(0001) AuMg3 surface (P63/mmc, #194), 4.3 Å film
functional: PBEsol
remark: doubtful: it includes the strain energy of another functional's geometry
surface energy: 0.91 J/m²

NbTaCr2O8 (Imm2, #44)
functional: PBE
net moment: 0.50 μB per atom